cubic CuPdYMg in #216; sX-LDA; electronic density of states near the Fermi level (within about 0.2 eV) 0.578 states/eV per atom; avg. Fermi velocity vF 6.333 10⁵ m/s
ScGe in Cmcm; PBEsol; volume per atom 19 Å³ per atom
orthorhombic InAgSr in #44; PBEsol; formation energy per atom -0.4 eV per atom
monoclinic CuLiP2 in #12; HSE06; average Cu-site bond length (2 nearest neighbors) 2.233 Å
hexagonal AlPtSr in #189; PBEsol; volume per atom 21 Å³ per atom
hexagonal Ga2Al3CoNb3 in #189; LDA (remark: doubtful); volume per atom 15 Å³ per atom
monoclinic SbSO3F in #11; r2SCAN; average ε∞ 3.186; long-wavelength refractive index n∞ averaged over polarisation directions 1.785
BaZnAlSi2 in I-4m2; LDA; electronic density of states near the Fermi level (within about 0.2 eV) 0.411 states/eV per atom